Crystal  Symmetry  Theory  Shear modulus [GPa]  Young's modulus [GPa]  Poisson ratio  Density [g/cm³]  Hydrostatic bulk modulus [GPa]  Universal anisotropy index
Sc₂Cu  Pnma  r2SCAN  32.1  84.6  0.32  4.34  77.3  1.3